{"compound": "TeSe2", "space_group": "R-3m", "system": "sheet, 5 layers", "method": "TPSS", "EA [eV]": 5.3}
{"compound": "Ta5WC6", "space_group": "C2/m", "system": "neutral Ta vacancy (site 3 of 3), 36-atom cell", "method": "r2SCAN", "density of states within about 0.4 eV of the Fermi energy [states/eV per atom]": 0.256}
{"compound": "Mg₈Au₃Bi₂", "space_group": "Cmmm", "system": "neutral Au-site vacancy (12-fold site), 26-atom supercell", "method": "r2SCAN", "remark": "doubtful", "density of states within about 0.4 eV of the Fermi energy [states/eV per atom]": 0.287}
{"compound": "MgSnO₂", "space_group": "Pmm2", "system": "2D form, 1-layer", "method": "LDA", "remark": "doubtful", "VBM depth below vacuum [eV]": 4.8}
{"compound": "In2AlAsSb2", "space_group": "Pm", "system": "neutral In vacancy (site 1 of 4), 24-atom cell, from the pure elements", "method": "PET-OMat-S (machine-learned potential)", "formation energy E_f [eV]": 2.0}
{"compound": "In₆P₂As₃Sb", "space_group": "Pmm2", "method": "r2SCAN", "K0 [GPa]": 57}
{"compound": "K2NaUCl6", "space_group": "Fm-3m", "method": "PBEsol", "E_form [eV/atom]": -1.8}
{"compound": "BiIn₃Sb₂Te₉", "space_group": "Cm", "system": "2D form, 2 layers thick", "method": "BEEF-vdW", "calculated minimum direct band gap [eV]": 0.431}
{"compound": "NbRu₃Ge₂", "space_group": "P4/mmm", "method": "r2SCAN", "a-axis lattice constant [Å]": 3.005, "lattice constant c [Å]": 9.491}
{"compound": "YTa₇Se₄", "space_group": "Amm2", "system": "middle pair", "method": "r2SCAN", "density of states within about 0.4 eV of the Fermi energy [states/eV per atom]": 0.553}
{"compound": "Ca₂In₂Bi₃", "system": "(001)-oriented film, ~10 Å thick ({0001} of the parent hexagonal lattice), outermost In replaced by Tl", "method": "LDA", "electron work function [eV]": 4.1}
{"compound": "Li2InSbSe4", "space_group": "I-4m2", "method": "r2SCAN", "volume [Å³ per atom]": 22}
{"compound": "(112̄0) SnGe₈C surface", "space_group": "R3m", "system": "thickness t = 7.9 Å", "method": "PBEsol", "density of states within about 0.2 eV of the Fermi energy [states/eV per atom]": 0.282}
{"compound": "InSbS", "space_group": "Pm", "method": "rev-vdW-DF2", "electron effective mass m* [m_e]": 0.35}
{"compound": "ZrFeZn₄", "space_group": "F4̄3m", "system": "neutral Zr-site vacancy, 24-atom supercell", "method": "TM", "remark": "doubtful: the cell isn't fully relaxed", "calculated occupied-unoccupied gap [eV]": 0.000}
{"compound": "Mg4Rh2Ag3", "space_group": "P-3m1", "system": "neutral Ag-on-Rh antisite, 36-atom cell, from the pure elements", "method": "TM", "remark": "doubtful: it includes the strain energy of another functional's geometry", "formation energy E_f [eV]": 0.5}
{"compound": "Zr₂Sn₃S₅Se₅", "space_group": "P3m1", "system": "Br replacing Se (site 5 of 5), 1/15 substitution", "method": "r2SCAN+D3(BJ)", "a-axis lattice constant [Å]": 3.739, "lattice constant c [Å]": 30.33, "mean dopant–neighbour distance over the 3 closest atoms [Å]": 2.851, "change in cell volume per atom [%]": 0.031}
{"compound": "(101̄0) Sc₂InN surface", "space_group": "P6₃/mmc", "system": "thickness t = 5.6 Å", "method": "HSE06", "remark": "doubtful: it includes the strain energy of another functional's geometry", "E_surf [J/m^2]": 1.6}
{"compound": "HfNb₃CN₂", "space_group": "C2", "system": "Mo replacing Nb (site 3 of 3), 1/15 substitution", "method": "N12", "remark": "doubtful: it includes the strain energy of another functional's geometry", "energy of substitution [eV]": 0.9}
{"compound": "Ag₃ScAl₂O₆", "space_group": "C2/m", "method": "PBEsol+D3(BJ)", "total (electronic + ionic) dielectric constant": 12}
{"compound": "Sr2MgIn2", "space_group": "P4/mbm", "system": "Sn substituting for In, 1 in 12", "method": "HSE06", "density of states within about 0.4 eV of the Fermi energy [states/eV per atom]": 0.627}
{"compound": "BaMgCuAs2", "space_group": "I-4m2", "system": "Li substituting for Mg, 1 in 5", "method": "r2SCAN", "a-axis lattice constant [Å]": 4.261, "lattice constant c [Å]": 12.48, "mean dopant–neighbour distance over the 4 closest atoms [Å]": 2.495, "change in cell volume per atom [%]": -1.781}
{"compound": "(001) Au₃Ag₂Zn₂ surface", "space_group": "C2/m", "system": "thickness t = 6.3 Å", "method": "optB88-vdW", "remark": "doubtful: it includes the strain energy of another functional's geometry", "E_surf [J/m^2]": 1.6}
{"compound": "Ba₂P", "space_group": "Cmce", "system": "Cs replacing Ba, 1/16 substitution", "method": "PBEsol", "a-axis lattice constant [Å]": 4.599, "unit cell dimension b [Å]": 7.912, "lattice constant c [Å]": 16.19, "mean dopant–neighbour distance over the 3 closest atoms [Å]": 3.518, "change in cell volume per atom [%]": 2.459}
{"compound": "PbZr₃O₇", "space_group": "P2₁/m", "method": "SevenNet-l3i5+D3(BJ) (machine-learned potential)", "E_form [eV/atom]": -2.9}
{"compound": "Ti₆PdBi", "space_group": "Pm3̄", "system": "Pb replacing Bi, 1/4 substitution", "method": "PBEsol", "density of states within about 0.4 eV of the Fermi energy [states/eV per atom]": 1.119}
{"compound": "TaAl", "space_group": "P6₃/mmc", "method": "r2SCAN+SOC", "remark": "doubtful: it includes the strain energy of another functional's geometry", "E_form [eV/atom]": -0.2, "observed": "TaAl (phase not stated): formation enthalpy -19.2 kcal/mol, or -0.416 eV/atom (298 K)"}
{"compound": "Mg₂Si", "space_group": "P4/nmm", "system": "neutral O interstitial, 24-atom host supercell, Mg-rich regime", "method": "mBEEF", "remark": "doubtful: it includes the strain energy of another functional's geometry", "formation energy E_f [eV]": -4.0}
{"compound": "NbWMoSe₆", "space_group": "Cm", "system": "As replacing Se (site 3 of 6), 1/18 substitution", "method": "rVV10", "energy of substitution [eV]": 1.4}
{"compound": "(110) In₂SbTe surface", "space_group": "P4/mmm", "system": "thickness t = 12.2 Å", "method": "HSE06", "density of states within about 0.2 eV of the Fermi energy [states/eV per atom]": 0.255}
{"compound": "Ga₂AlP₂As", "space_group": "Pmm2", "system": "In replacing Al (next to 2 As and 2 P), 1/4 substitution", "method": "GW (G0W0 from r2SCAN)", "calculated maximum gap around the Fermi energy [eV]": 1.921, "calculated occupied-unoccupied gap [eV]": 1.921}
{"compound": "(110) RuNi₄Ga₅ surface", "space_group": "P4/mmm", "system": "thickness t = 8.3 Å", "method": "r2SCAN+rVV10", "electron work function [eV]": 4.9}